First-principles data

Ba$_{5}$Ga (P4/mmm, No. 123) by r2SCAN => ρ$_{0λ}$ along c 44.16 10⁻¹⁶ Ω m²
Cd$_{2}$LaZn$_{3}$ (P6/mmm, No. 191) by r2SCAN => ρ$_{0λ}$ along c 15.21 10⁻¹⁶ Ω m²
Si$_{3}$C$_{2}$Ge (I$\bar{4}$m2, No. 119) by PBEsol => ρ$_{0λ}$ along c 75.38 10⁻¹⁶ Ω m²
HfTaCd (P4/nmm), on the lattice of HfTaAg by r2SCAN => ρ$_{0λ}$ along c 26.46 10⁻¹⁶ Ω m²
TaIrNiZn (I$\bar{4}$m2, No. 119) by PBEsol (remark: doubtful: two programs disagree under PBEsol) => ρ$_{0λ}$ along c 69.17 10⁻¹⁶ Ω m²
ZrNi$_{2}$Cu$_{3}$ (P6/mmm, No. 191) by r2SCAN => ρ$_{0λ}$ along c 8.103 10⁻¹⁶ Ω m²
LuCuGe (P63mc) by r2SCAN => ρ$_{0λ}$ along c 110.0 10⁻¹⁶ Ω m²
HfRu2Si2 (I4/mmm) by r2SCAN => ρ$_{0λ}$ along c 10.07 10⁻¹⁶ Ω m²
InZrAg (P63/mmc), on the lattice of MgZrAg by PBEsol => ρ$_{0λ}$ along c 5.074 10⁻¹⁶ Ω m²
SrMg2InSn (I4mm) by r2SCAN => ρ$_{0λ}$ along c 57.57 10⁻¹⁶ Ω m²
GaAl$_{5}$ (P$\bar{6}$m2, No. 187) by r2SCAN => ρ$_{0λ}$ along c 4.842 10⁻¹⁶ Ω m²
YPd$_{2}$AlGa$_{2}$ (P$\bar{3}$m1, No. 164), same cell size and shape as YPd$_{2}$ZnGa$_{2}$ by r2SCAN => ρ$_{0λ}$ along c 14.53 10⁻¹⁶ Ω m²
MgAg$_{2}$Zn (P4/mmm, No. 123) by r2SCAN => ρ$_{0λ}$ along c 9.569 10⁻¹⁶ Ω m²
Co2Al2Ge (P-3m1) by r2SCAN => ρ$_{0λ}$ along c 16.60 10⁻¹⁶ Ω m²
PtNiSi (P42/mmc) by r2SCAN+rVV10 => ρ$_{0λ}$ along c 6.671 10⁻¹⁶ Ω m²
WPt$_{5}$ (R32, No. 155) by r2SCAN (remark: doubtful) => ρ$_{0λ}$ along c 13.59 10⁻¹⁶ Ω m²
PtPdNi2Si2 (P4mm), -0.8% uniaxial strain along [001] by r2SCAN => ρ$_{0λ}$ along c 33.49 10⁻¹⁶ Ω m², ΔE vs. the undeformed cell 0.671 meV per atom, uniaxial stress (tension positive) -2.168 GPa
LuRuSn (P4/nmm, No. 129) by r2SCAN => ρ$_{0λ}$ along c 25.93 10⁻¹⁶ Ω m²
LaIrGe (P63/mmc) by PBEsol => ρ$_{0λ}$ along c 14.82 10⁻¹⁶ Ω m², shear modulus (VRH average) 24.20 GPa, aggregate Young's modulus Y (VRH) 67.60 GPa, elastic constant C$_{11}$ 177.3 GPa, elastic constant C$_{12}$ 148.9 GPa, elastic constant C$_{13}$ 79.75 GPa
Cd$_{2}$Zr$_{2}$Zn (I4/mmm, No. 139), same cell size and shape as Mg$_{2}$Zr$_{2}$Zn by r2SCAN => ρ$_{0λ}$ along c 42.27 10⁻¹⁶ Ω m²
TiWNi$_{2}$Zn$_{2}$ (P$\bar{3}$m1, No. 164) by r2SCAN+rVV10 => ρ$_{0λ}$ along c 12.55 10⁻¹⁶ Ω m²
LaNiZn4 (P-6m2) by PBEsol => ρ$_{0λ}$ along c 11.07 10⁻¹⁶ Ω m²
HfTaCu (P4/mmm, No. 123) by r2SCAN => ρ$_{0λ}$ along c 14.79 10⁻¹⁶ Ω m²
Zr$_{2}$Au (I4/mcm, No. 140) by PBEsol => ρ$_{0λ}$ along c 7.960 10⁻¹⁶ Ω m²